Simulation summary

Formula; Symmetry; Functional; net magnetization [μB per atom]
PbFe₄As; P4mm, #99; rSCAN; 1.76